PtAl₃ in Pnma, (100)-oriented surface, d_slab = 6.8 Å / LDA (remark: doubtful: it includes the strain energy of another functional's geometry) / surface energy 1.47 J/m²
KAu₂PSe₄ in I222, Ge_P defect, on 1 of 4 sublattice sites / HSE06 (remark: doubtful: it includes the strain energy of another functional's geometry) / substitution energy 0.20 eV
V₉Mo₂ in C2/m / v2-sregTM / density of states N(E) averaged over approximately EF ± 0.4 eV 1.343 states/eV per atom
Na₂LiIrCl₆ in R3, V_Cl (q = 0) defect (site 1 of 2), 40-atom cell, chemical potentials of the pure elements / r2SCAN / energy of formation 2.96 eV
CaMgSbI, Ag_Ca defect in a sheet, on 1 of 8 sublattice sites / HSE06 / theoretical largest energy gap near the Fermi level 1.567 eV / theoretical HOMO-LUMO gap 0.000 eV
MgCd₂Se₃ in P-3m1, (11-20)-oriented surface, d_slab = 7.9 Å / MS0 / surface energy 0.49 J/m²
In₂TeSe in Cm, Sb_Se defect, on 1 of 9 sublattice sites / r²SCAN+D3(BJ) / theoretical largest energy gap near the Fermi level 0.510 eV / theoretical HOMO-LUMO gap 0.000 eV
YWO₄ in Cmmm, W_Y (q = 0) defect, 24-atom cell, chemical potentials of the pure elements / HSE06 (remark: doubtful: it includes the strain energy of another functional's geometry) / energy of formation 6.40 eV
Nb₂WMo₂S₁₀ in Cm, sheet, 1L / r²SCAN+D3(BJ)-ATM / density of states N(E) averaged over approximately EF ± 0.2 eV 0.322 states/eV per atom
MnFe₃Co in Imm2, (010)-oriented surface, d_slab = 5.2 Å / r2SCAN / density of states N(E) averaged over approximately EF ± 0.2 eV 0.830 states/eV per atom / electron spin polarization in an energy window around EF -65.26 %
TaNbW₆ in Cmmm, W_Ta (q = 0) defect, simulation box of 32 atoms / HSE06 / density of states N(E) averaged over approximately EF ± 0.4 eV 0.326 states/eV per atom
Ti₃GaO in Cmcm, (110)-oriented surface, d_slab = 11.8 Å / HSE06 / density of states N(E) averaged over approximately EF ± 0.2 eV 0.506 states/eV per atom
UMoC₂ in Pnma, (001)-oriented surface, d_slab = 16.5 Å / SG4 / work function Φ 4.65 eV
WCo2Pt in I-4m2, (100) surface, 3.7 Å film / LDA (remark: doubtful: it includes the strain energy of another functional's geometry) / surface energy 3.52 J/m²
PtAlO₄ in I4₁md / r²SCAN+SOC (remark: doubtful: the average over energy may be far from the value at the Fermi level itself, and can even change the other way) / density of states N(E) averaged over approximately EF ± 0.4 eV 0.416 states/eV per atom
strontium molybdenum trioxide (SrMoO₃) in Imma / MS1 / atomic volume 12.7 Å3/atom
GaAl₂PAs₂ in Immm / PBEsol / density of states N(E) averaged over approximately EF ± 0.2 eV 0.408 states/eV per atom
TaNb₃AsP₃ in C2 / r2SCAN / theoretical HOMO-LUMO gap 0.000 eV
AgCu₅ in Cmmm, Au_Cu defect (site 2 of 3), on 1 of 30 sublattice sites / HISS / density of states N(E) averaged over approximately EF ± 0.4 eV 0.219 states/eV per atom
CdZnPb₂As₄ in I-4 / PET-MAD-S 1.6 (machine-learned potential) / atomic volume 28.2 Å3/atom
Sc₄PdNi₂Zn in R-3m, (10-10)-oriented surface, d_slab = 6.5 Å / r2SCAN / surface energy 1.54 J/m²
MgPb2S3 in P-3m1, Se substituting for S (next to 3 Mg and 3 Pb), 1 in 12 / r2SCAN / theoretical largest energy gap near the Fermi level 0.740 eV / theoretical HOMO-LUMO gap 0.740 eV
Au₅Cu in P-62m, (10-10)-oriented surface, d_slab = 17.0 Å / PBEsol / work function Φ 5.08 eV
Co2Pd2Ni3 in R3m, (11-20) surface, 5.1 Å film / r2SCAN / electron spin polarization in an energy window around EF -55.13 % / largest local magnetic moment (spin contribution) 2.186 Bohr magnetons
PdAu₂Cu₄Sn₅ in P3m1, Li_Cu defect (site 1 of 4), on 1 of 12 sublattice sites / SOGGA (remark: doubtful: it includes the strain energy of another functional's geometry) / substitution energy -0.29 eV
Hf2PtS5Se in P3m1, As substituting for Se, 1 in 4 / HSE06+D3(BJ) / theoretical largest energy gap near the Fermi level 0.500 eV / theoretical HOMO-LUMO gap 0.000 eV
Heusler NbRu₂Al, As_Al defect, on 1 of 8 sublattice sites / r2SCAN / density of states N(E) averaged over approximately EF ± 0.4 eV 0.553 states/eV per atom
BaNb₄O₆ in P4/mmm, Pb_Nb defect (5-fold site), 12.5% Pb doping / HSE06 / density of states N(E) averaged over approximately EF ± 0.4 eV 0.136 states/eV per atom
TiRuRhAl in F-43m / PBEsol / density of states N(E) averaged over approximately EF ± 0.4 eV 0.145 states/eV per atom
UTcC2 in Pnma, (001) surface, 11.0 Å film / optPBE-vdW / work function Φ 4.82 eV
MnFe₆Co₇ in P2/m, Ag_Fe defect (site 1 of 3), 16.7% Ag doping / PBEsol / lattice constant a 2.466 Å / b-axis length 3.931 Å / c 16.45 Å / mean dopant-site bond length (CN = 8) 2.595 Å / volumetric strain based on volume per atom 4.170 %
Zn₃SbI₃ in Pm, Zn_Sb (q = 0) defect, simulation box of 28 atoms / PBEsol / average outward breathing displacement of the defect's nearest neighbours -0.413 Å / largest atomic shift in the host crystal 2.296 Å